* AlGa2P2Sb (space group Cm), -2% biaxial strain in the (100) plane: AM05 computed minimum vertical band gap 0.559 eV
* O1-NiO2 (space group P-3m1), +1.5% shear, axes [11-20] and [0001]: LDA+U (remark: doubtful: it relaxed to a cell whose proportions differ from the given one's by over 8%) computed minimum vertical band gap 1.291 eV